Calculated properties

one-shot HSE06 on r²SCAN+rVV10 orbitals and geometries run on isolated slab with 5 metal-atom layers built from bulk P21/c ZrO2 in the (-111) orientation, 44 Å² surface cell, 1 × (one O swapped for 2 F) on each of the top and bottom faces (remark: not checked against measurements; the k-mesh can miss a band edge) finished: ionisation energy (mean of both faces) = 8.14 eV, electron affinity (mean of both faces) = 2.69 eV, calculated band gap (counting any surface states) = 5.5 eV
RPBE//r²SCAN+rVV10 run on bare Cu(111), full inhibitor layer of 1-hexene (bound by BuCHCH2 → C6H11* + ½ H2), 1.48 nm² cell, 2.7 molecules per nm² (remark: r2SCAN+rVV10 missed its lab check on layers' densities and losses; the full layer is unfavourable at 200 °C and 100 Pa) finished: mean reaction energy per molecule = 1.44 eV, reaction energy of putting back the most weakly held molecule = 1.63 eV